{"formula": "Sc2Fe3Sn", "sg": "P63/mmc", "xc": "DFT-r2SCAN", "electronic density of states N(E_F) with SO coupling [per eV per atom]": 0.36}
{"formula": "orthorhombic ScY3Sb4", "sg": "Cmmm", "xc": "r²SCAN+rVV10", "electronic density of states N(E_F) with SO coupling [per eV per atom]": 0.13}